First-principles data

TaNb2Ge6 [C222], (001) surface, 20.2 Å film; DFT-HSE06; electron work function: 4.36 eV
Sc3BC3, (110) slab, thickness t ≈ 12 Å (ordered-cell indices), Mg substitution at the outermost Sc sites; HSEsol+SOC; electron work function: 4.63 eV
rhombohedral SrCoGe2 [R-3m, #166], (11-20) surface plane, 4.0 Å thick layer; DFT-r2SCAN; magnetic moment per atom: 0.54 Bohr magnetons per atom
tetragonal SrPdTe [I4_1md, #109], (110) surface plane, 18.8 Å thick layer; SCAN+rVV10; E_vac − E_VBM: 3.72 eV
tetragonal U2Ni2Sn [P4/mbm, #127], (100) surface plane, 6.7 Å thick layer; DFT-PBEsol; electron work function: 3.51 eV
monoclinic ordered W0.5Mo0.5S0.5Te1.5 [Cm, #8], vanadium incorporated on the W sublattice, 1 in every 4 substituted; r2SCAN+rVV10 (remark: doubtful: the moment doesn't fit the electron count, so bands are partly filled on this k-mesh); total magnetic moment per cell: 0.556 μB; maximum local spin moment: 0.366 μB
tetragonal HfNb4N5 [I4/m, #87], (100) surface plane, 14.1 Å thick layer; r2SCAN+SOC; density of electronic states g(E) within roughly 0.2 eV on either side of the Fermi level: 0.300 states/eV per atom
monoclinic Cs8Ag3AuBi4 [C2/m, #12]; PBEsol+D3; formation enthalpy: -0.36 eV per atom